Computed values

LAK on r2SCAN geometries predicts that an O atom (bonded to 3 In at 2.03 to 2.13 Å) in a-InGaZnO4 (low density, 4.75 g/cc) (non-defective cell, melt-quench realization 2) (remark: such values missed their lab check; a learned potential made the glass) has a quadrupole coupling C_Q of ¹⁷O of 5.50 MHz.